DFT results

Within r2SCAN+rVV10, CsCl-type ScCd is found to have a calculated Eg of 0.0 eV.